DFT results

Formula	System	Theory	Remark	Result
clean Cu(111)	reaction SiH2I2 → SiH2I* + I* at a full inhibitor layer of butanethiol (bound by BuSH → C4H9S* + ½ H2; 6.1 per nm²), less one molecule per cell,, 1.48 nm² surface unit cell, gas-phase pressure of 10 Pa	transition-state theory on rev-vdW-DF2//r2SCAN+rVV10	not checked against measurements; the product can fall back, so it assumes a further step that takes 1 s; with estimated vibrations	log10 of the site-normalized net reaction rate in s⁻¹ at 250 °C, with competing channels neglected -10.2; log10 of the site-normalized net reaction rate in s⁻¹ at 400 °C, with competing channels neglected -10.6; log10 of the site-normalized net reaction rate in s⁻¹ at 550 °C, with competing channels neglected -10.9
amorphous SiO2 with 4.1 OH per nm²	reaction O-H* + Ru(chd)(CO)3 → O-Ru(CO)3(chd·H)* (Ru(chd)(CO)3 = tricarbonyl(1,3-cyclohexadiene)ruthenium) at a full inhibitor layer of butylphosphonic acid (bound by BuPO3H2 + OH* → PC4H10O3* + H2O; 3.4 per nm²), less one molecule per cell,, 1.45 nm² cell, gas at 10 Pa	transition-state theory on HSE06-D3(BJ)//r2SCAN+rVV10	not checked against measurements; one patch of a glass that a learned potential made; the product can fall back, so it assumes a further step that takes 1 s; the slab has a lower form; with estimated vibrations	log10 of the site-normalized net reaction rate in s⁻¹ at 150 °C, with competing channels neglected -25.0; log10 of the site-normalized net reaction rate in s⁻¹ at 250 °C, with competing channels neglected -22.9; log10 of the site-normalized net reaction rate in s⁻¹ at 350 °C, with competing channels neglected -21.7
clean Ru(0001)	reaction HfCp(NMe2)3 → Hf(C5H5)(NMe2)2* + NMe2* (HfCp(NMe2)3 = (cyclopentadienyl)tris(dimethylamido)hafnium) at a full inhibitor layer of pyridine (bound by pyridine → pyridine*; 2.5 per nm²), 1.57 nm² surface unit cell, gas-phase pressure of 10 Pa	transition-state theory on rev-vdW-DF2//r2SCAN+rVV10	not checked against measurements; the inhibitors move aside, over an unknown barrier; the product can fall back, so it assumes a further step that takes 1 s; with estimated vibrations	log10 of the site-normalized net reaction rate in s⁻¹ at 150 °C, with competing channels neglected -20.4; log10 of the site-normalized net reaction rate in s⁻¹ at 250 °C, with competing channels neglected -20.4; log10 of the site-normalized net reaction rate in s⁻¹ at 350 °C, with competing channels neglected -20.4
a-Si$_{3}$N$_{4}$ with an areal density of 4.3 per nm² for NH$_{2}$ and 4.3 per nm² for NH	reaction N-H* + Hf(MeCp)2Me2 → N-Hf(MeCp)2Me* + CH4 (Hf(MeCp)2Me2 = dimethylbis(methylcyclopentadienyl)hafnium) at a full inhibitor layer of acetylacetone (enol) (bound by Hacac + NH2* → C5H7O2* + NH3; 3.4 per nm²), less one molecule per cell,, 1.16 nm² surface unit cell, gas-phase pressure of 10 Pa	transition-state theory on ωB97M-V//r2SCAN+rVV10	not checked against measurements; a spectator ligand has slipped on or left its metal; its edge-sharing tetrahedra may be unusually reactive; one patch of a glass that a learned potential made; the slab has a lower form; with estimated vibrations	log10 of the site-normalized net reaction rate in s⁻¹ at 150 °C, with competing channels neglected -21.8; log10 of the site-normalized net reaction rate in s⁻¹ at 250 °C, with competing channels neglected -18.3; log10 of the site-normalized net reaction rate in s⁻¹ at 350 °C, with competing channels neglected -15.9
amorphous Al$_{2}$O$_{3}$ surface bearing 7.2 OH groups per nm²	reaction Ru(tmm)(CO)3 → Ru(tmm)(CO)2* + CO (Ru(tmm)(CO)3 = tricarbonyl(trimethylenemethane)ruthenium) at a full inhibitor layer of acetylacetone (enol) (bound by Hacac + OH* → C5H7O2* + H2O; 3.6 per nm²), less one molecule per cell,, 1.11 nm² surface unit cell, gas-phase pressure of 10 Pa	transition-state theory on ωB97M-V//r2SCAN+rVV10	not checked against measurements; an unconfirmed saddle; one patch of a glass that a learned potential made; the slab has a lower form; with estimated vibrations	log10 of the site-normalized net reaction rate in s⁻¹ at 150 °C, with competing channels neglected -17.5; log10 of the site-normalized net reaction rate in s⁻¹ at 250 °C, with competing channels neglected -14.2; log10 of the site-normalized net reaction rate in s⁻¹ at 350 °C, with competing channels neglected -11.9
hydroxylated monoclinic ZrO$_{2}$(-111) facet bearing 4.5 bridging OH groups per square nanometer	reaction O-H* + Ru(tmm)(CO)3 → O-Ru(CO)3(tmm·H)* (Ru(tmm)(CO)3 = tricarbonyl(trimethylenemethane)ruthenium) at a full inhibitor layer of butanal (bound by butanal + H* → C4H9O*; 3.0 per nm²), less one molecule per cell,, 1.33 nm² surface unit cell, gas-phase pressure of 10 Pa	transition-state theory on rev-vdW-DF2//r2SCAN+rVV10	not checked against measurements; from a constrained structure, not a true saddle; the product can fall back, so it assumes a further step that takes 1 s; the true top may be higher; with estimated vibrations	log10 of the site-normalized net reaction rate in s⁻¹ at 150 °C, with competing channels neglected -10.2; log10 of the site-normalized net reaction rate in s⁻¹ at 250 °C, with competing channels neglected -10.8; log10 of the site-normalized net reaction rate in s⁻¹ at 350 °C, with competing channels neglected -11.2
bare TiN(100)	reaction Ru(tmm)(CO)3 → Ru(tmm)(CO)2* + CO* (Ru(tmm)(CO)3 = tricarbonyl(trimethylenemethane)ruthenium) at a full inhibitor layer of thiophene (bound by thiophene → C4H3S* + ½ H2; 3.9 per nm²), 1.78 nm² cell, gas at 10 Pa	transition-state theory on r2SCAN+rVV10	not checked against measurements; from a constrained structure, not a true saddle; its electronic state is in doubt; other bonds change too; the product can fall back, so it assumes a further step that takes 1 s; the top may be a constrained point on the way into the layer; with estimated vibrations	log10 of the site-normalized net reaction rate in s⁻¹ at 150 °C, with competing channels neglected -22.7; log10 of the site-normalized net reaction rate in s⁻¹ at 250 °C, with competing channels neglected -21.0; log10 of the site-normalized net reaction rate in s⁻¹ at 350 °C, with competing channels neglected -19.8
bare Mo(110)	reaction MoCl5 → MoCl5* (between the inhibitors) at a full inhibitor layer of butanal (bound by butanal → C4H7O* + ½ H2; 5.9 per nm²), less one molecule per cell,, 1.54 nm² cell, gas at 10 Pa	transition-state theory on optB88-vdW//r2SCAN+rVV10	not checked against measurements; each molecule is taken to wait as the bound ion; from a constrained structure, not a true saddle; other bonds change too; the adsorbed precursor is ionized, so this holds only at about one per cell; the inhibitors move aside, over an unknown barrier; the product can fall back, so it assumes a further step that takes 1 s; the top may be a constrained point on the way into the layer; with estimated vibrations	log10 of the site-normalized net reaction rate in s⁻¹ at 250 °C, with competing channels neglected -1.9; log10 of the site-normalized net reaction rate in s⁻¹ at 400 °C, with competing channels neglected -3.1; log10 of the site-normalized net reaction rate in s⁻¹ at 550 °C, with competing channels neglected -5.1